DFT results

[r2SCAN+rVV10] GeSb4S7 (space group P-3m1, #164): bulk modulus = 39 GPa
[r2SCAN+U] Ti3Mg2O8 (space group P6_3mc, #186): bulk modulus = 152 GPa
[r²SCAN] AlRuCo2 (space group Fm-3m, #225): bulk modulus = 207 GPa
[r²SCAN] Magnéli phase Ti4O7: bulk modulus = 202 GPa
[r²SCAN] NbTi2Ge2 (space group P4/mbm, #127): bulk modulus = 156 GPa
[r²SCAN] V2TlCl8 (space group P-1, #2): bulk modulus = 14 GPa
[r²SCAN] V5GeSi2 (space group I4/mcm, #140): bulk modulus = 197 GPa
[r²SCAN] FeCo4Al3 (space group Im-3m): bulk modulus = 202 GPa
[r2SCAN+rVV10] Rb2SnAs2O6 (space group P-3m1): bulk modulus = 65 GPa
[r²SCAN] TiBiO4 (space group P-1, #2): bulk modulus = 141 GPa
[r2SCAN+U] Mn7P6O24 (space group P-1, #2): bulk modulus = 75 GPa
[r²SCAN] Nd3Ag4Sn4 (space group Immm): bulk modulus = 78 GPa
[r²SCAN] Ta3Mo (space group Fm-3m): bulk modulus = 220 GPa
[r2SCAN+rVV10] α-KNO3 (space group Pnma, #62): bulk modulus = 23 GPa
[r²SCAN] ZrMn6Ga2Sn4 (space group P6/mmm): bulk modulus = 80 GPa
[r²SCAN] AlOs (space group Pm-3m, #221): bulk modulus = 257 GPa
[r2SCAN+rVV10] Ba2ZrS4 (space group I4/mmm): bulk modulus = 63 GPa
[r²SCAN] Sn3CoMn2 (space group Cmmm, #65): bulk modulus = 60 GPa
[r²SCAN] Ru2LuSi2 (space group I4/mmm, #139): bulk modulus = 171 GPa
[r2SCAN+U] Ni37O40 (space group I4/mmm, #139): bulk modulus = 199 GPa
[r2SCAN+rVV10] SrB4O7 (space group Pmn2_1, #31): bulk modulus = 164 GPa
[r²SCAN] PdTh (space group Pnma, #62): bulk modulus = 106 GPa
[r²SCAN] Zn3Ni13 (space group Amm2, #38): bulk modulus = 195 GPa
[r2SCAN+rVV10] In4MnZnS8 (space group Cm, #8): bulk modulus = 46 GPa
[r²SCAN] Sr2GeS4 (space group P2_1/m, #11): bulk modulus = 36 GPa
[r²SCAN] InLa3Te6 (space group Cmc2_1, #36): bulk modulus = 37 GPa
[r²SCAN] Sm3MnAlS7 (space group P63): bulk modulus = 64 GPa
[r2SCAN+rVV10] AgLaCa2F8 (space group I4/mmm, #139): bulk modulus = 87 GPa
[r²SCAN] AgAuZn2 (space group Fm-3m): bulk modulus = 124 GPa
[r²SCAN] TiCo4Ga3 (space group I4/mmm): bulk modulus = 178 GPa
[r²SCAN] Ag2CaGe2 (space group I4/mmm, #139): bulk modulus = 74 GPa
[r2SCAN+rVV10] Ba3Al2Ge3 (space group Cmcm): bulk modulus = 35 GPa